Calculated properties

GaAl5P6 [Cm, no. 8]; PBE+D3(BJ); direction-averaged hole mass mh (harmonic mean) 0.403 m_0
PtAuCu2Zn4 [Pmmm, no. 47]; WC (remark: doubtful: it includes the strain energy of another functional's geometry); heat of formation -0.2 eV atom⁻¹
TiSi2-type titanium digermanide, (001) in-plane biaxial strain of -1.5%; GGA-PBEsol; electronic density of states near the Fermi level (within about 0.2 eV) 0.367 states/eV per atom; energy relative to the unstrained structure 6.559 meV/atom; average in-plane stress (σxx + σyy)/2 (tensile > 0) -4.123 GPa
LuKTe2 [I4/mcm], on the lattice of LuTlTe2; vdW-DF-C09; average electron effective mass 1.05 m_0
γ-P3N5 [Imm2], -3.6% biaxial strain in the (001) plane; PET-OMat-S+D3(BJ) (machine-learned potential); energy relative to the unstrained structure 45.24 meV/atom; average in-plane stress (σxx + σyy)/2 (tensile > 0) -23.33 GPa
GaCl3, sheet; HSEsol; calculated energy band gap 5.5 eV
Ge8SSe4Te3 [Pm, no. 6], +1.5% [010] uniaxial strain; HSE06@PBE; calculated minimum direct band gap 0.851 eV
Hf4Sn2CN [P-3m1]; GGA-PBE; electronic density of states near the Fermi level (within about 0.2 eV) 0.352 states/eV per atom
WMoSSe3 [Pmn21, no. 31]; PET-MAD-S 1.6+D3(BJ) (machine-learned potential); heat of formation -0.8 eV atom⁻¹
KBi2 [Fd-3m, no. 227]; GGA-PBE; cell volume per atom 37 Å^3/atom
Ag3AlO3 [R32]; WC; cell volume per atom 14 Å^3/atom
bcc elemental iron; GGA-PBEsol; magnetization M 2.2 Bohr magnetons per atom; vs observed: saturation moment per atom 2.218 μB
WNCl, atomically thin sheet; DFT-LDA (remark: doubtful); WF 5.5 eV
Zr3S2Se4 [P-3m1]; r²SCAN+D3(BJ); cell volume per atom 25 Å^3/atom
W2In2PC [Amm2, no. 38]; MACE-MPA-0 (machine-learned potential) (remark: without LO-TO splitting); highest Γ-point phonon frequency 381 cm⁻¹
La2Pt3Pd3 [P-4m2, no. 115]; PW91 (remark: doubtful); electronic density of states near the Fermi level (within about 0.2 eV) 0.455 states/eV per atom